{"compound": "LiNbO3", "space_group": "R3c", "system": "LiNbO3-type structure, in shear on (01-12) along [0-111], other stresses relaxed", "method": "RPBE", "remark": "the same calculation in r2SCAN missed its lab check", "theoretical shear strength at the first true-stress peak [GPa]": 5.34}